Computed values

According to r²SCAN+D3(BJ), tetragonal Ti4Ta3NbTe4 [No. 107] has a formation energy of -0.51 eV per atom. According to rev-vdW-DF2, monoclinic AsSe2 [No. 12] has a formation energy of -0.08 eV per atom. According to HSE06 hybrid DFT, monoclinic Be2ZnCdSi4P8 [No. 5] (remark: doubtful: it includes the strain energy of another functional's geometry) has a formation energy of -0.25 eV per atom. At the OFR2 level, orthorhombic ScNiP [No. 62] (remark: doubtful: it includes the strain energy of another functional's geometry) shows a formation energy of -1.24 eV per atom. According to HSE06 hybrid DFT, tetragonal MgSc3Pd2 [No. 123] (remark: doubtful: it includes the strain energy of another functional's geometry) has a formation energy of -0.72 eV per atom. According to MS-PBEl, monoclinic InGeS3 [No. 12] (remark: doubtful: it includes the strain energy of another functional's geometry) has a formation energy of -0.32 eV per atom. According to r2SCAN meta-GGA, cubic barium yttrium oxide [No. 227] has a formation energy of -3.57 eV per atom. According to HSE06 hybrid DFT, trigonal CoNi2Cu2 [No. 164] (remark: doubtful: it includes the strain energy of another functional's geometry) has a formation energy of 0.04 eV per atom. At the r2SCAN meta-GGA level, orthorhombic RbKCdSi [No. 38] shows a formation energy of -0.07 eV per atom. According to HSE06 hybrid DFT, tetragonal Mg2Y3 [No. 123] (remark: doubtful: it includes the strain energy of another functional's geometry) has a formation energy of -0.10 eV per atom. According to PET-OMAD-S (machine-learned potential), hexagonal Mg3Y3CuSi2 [No. 189] has a formation energy of -0.55 eV per atom. According to DFT-LDA, Mg3Se2Te [Cc] (remark: doubtful: it includes the strain energy of another functional's geometry) has a formation energy of -1.09 eV per atom. At the optB88-vdW level, monoclinic Pd2TeSeO6 [No. 8] shows a formation energy of -0.82 eV per atom. According to vdW-DF3-opt1, orthorhombic Nb8Zn2C4AsP [No. 44] (remark: doubtful: it includes the strain energy of another functional's geometry) has a formation energy of -0.62 eV per atom. At the SevenNet-0 (machine-learned potential) level, ZnHfO3 [R-3] shows a formation energy of -2.63 eV per atom. At the N12 level, PtSn4 [Ccce] shows a formation energy of -0.39 eV per atom. According to HSE06 hybrid DFT, tetragonal V4Rh5 [No. 139] (remark: doubtful: it includes the strain energy of another functional's geometry) has a formation energy of -0.42 eV per atom. At the PET-OMAD-S (machine-learned potential) level, orthorhombic Ca2AgN [No. 63] shows a formation energy of -0.67 eV per atom. According to optPBE-vdW, Ba2AlSiP [P21/m] (remark: doubtful: it includes the strain energy of another functional's geometry) has a formation energy of -0.72 eV per atom. According to GGA-PBEsol, tetragonal YScCu2 [No. 123] has a formation energy of -0.24 eV per atom. At the DFT-LDA level, tetragonal KTlTe2 [No. 140] shows a formation energy of -0.53 eV per atom. At the MACE-MPA-0 (machine-learned potential) level, KBiSe2 [R3m] shows a formation energy of -0.80 eV per atom. According to SevenNet-0+D3(BJ) (machine-learned potential), As7P5Te12 [Cm] (remark: doubtful: it relaxed to a cell whose proportions differ from the given one's by over 8%) has a formation energy of 0.08 eV per atom. At the DFT-LDA level, Ni2SiO4 [Fd-3m] (remark: doubtful: it includes the strain energy of another functional's geometry) shows a formation energy of -1.69 eV per atom. Experimentally, it has a formation enthalpy of -328 kcal/mol, or -2.03 eV/atom (spinel, 298 K).